DFT results

Task: estimate the DFT-r2SCAN result for near-interfacial oxygen vacancy in the HfO2/GaAs(110) system (in amorphous HfO2, 3.2 Å from interface 1, where the upper (110) face of GaAs meets HfO2, with 4 bonds to Hf) (remark: one site in one model; a lower structure may be missing; the same calculation in HSE06 missed its lab check).
Answer: transition level above valence band of GaAs (+2/+1) 0.12 eV

Task: estimate the DFT-HSE06 result for silicon on the aluminum site neighboring silicon on the aluminum site in theta-Al2O3 (charge -1, spin 1/2, on the Al site with 4 O at a mean 1.77 Å and the Al site with 6 O at a mean 1.93 Å, about Cs symmetry, nucleus: Si with 3 O at 1.67 to 1.70 Å and 1 Si at 2.23 Å, part of the defect and with the most spin) (remark: this charge is never the stable one; the isotropic part lacks core polarization).
Answer: principal ²⁹Si hyperfine value (smallest in size) -64.9 MHz, principal ²⁹Si hyperfine value (middle in size) -66.3 MHz and principal ²⁹Si hyperfine value (largest in size) -120 MHz